DFT results

CoPt5 (space group Cmmm) by MEAM (force field) (remark: without LO-TO splitting) → top zone-centre optical mode 199 cm⁻¹